## Pd diffusion in bulk fcc Rh
PBEsol results
remark: the same calculation in r2SCAN missed its lab check
migration energy of the substitutional palladium–rhodium vacancy complex: 2.00 eV